DFT results

B-Nb₂O₅ (C2/c), Nb-site La / r²SCAN / minimum La–O interatomic distance in charge state +2: 2.29 angstrom / lanthanum displacement from the lattice site in the +2 charge state: 0.47 angstrom / minimum La–O interatomic distance in charge state +1: 2.27 angstrom / lanthanum displacement from the lattice site in the +1 charge state: 0.43 angstrom / minimum La–O interatomic distance in charge state 0: 2.27 angstrom / lanthanum displacement from the lattice site in the 0 charge state: 0.45 angstrom